DFT results

crystal, symmetry, system, theory, remark, result, lab value
AgCuAu2Sn2, No. 71, "(100) surface, 7.9 Å film", WC, doubtful, density of states within about 0.2 eV of the Fermi level 0.284 states/eV per atom, -
Pd3Cu7, No. 12, -, DFT (PBEsol), -, formation energy -0.1 eV per atom, -
SrCa5Se6, No. 12, "(010) surface, 12.6 Å film", HISS, -, ionization energy 5.2 eV, -
ordered AlP0.5As0.5, No. 29, "(100) surface, 13.6 Å film", HSE06 hybrid DFT, -, calculated band gap 1.9 eV, -
CuInS2, Pnma, "(100) surface, 12.8 Å film", SOGGA, -, electron affinity 4.8 eV, "CuInS2 (chalcopyrite, I-42d): electron affinity = 4.04 eV"
RhBiSe, P213, -, MACE-MPA-0 (machine-learned potential), -, volume 22 Å³ per atom, -
Y16Sc3Al5O36, No. 1, -, DFT (PBEsol), -, bulk modulus 128 GPa, -
HfZr2Ga2, No. 127, "Al dopant on a Ga site, 1 in 12", MACE-MPA-0 (machine-learned potential), -, substitution energy 0.4 eV, -
HfFe4Al, No. 216, "neutral Hf on the Al site, 24-atom cell, from the pure elements", HSE06 hybrid DFT, doubtful: it includes the strain energy of another functional's geometry, formation energy 0.2 eV, -
KAg3Te2, No. 12, "(110) surface, 8.6 Å film", r2SCAN meta-GGA, -, mean distance to the nearest neighbour 2.858 Å; distance between the film's outermost nuclei 7.486 Å; shortest distance between two atoms 2.618 Å, -
ordered Ta0.5Nb1.5S5, No. 1, -, PET-OMAD-S (machine-learned potential), -, transverse speed of sound in a polycrystal 2.440 km/s; elastic Debye temperature 294.2 K, -
tantalum metal (Ta), No. 227, -, DFT (PBEsol), -, density of states within about 0.4 eV of the Fermi level 1.046 states/eV per atom, -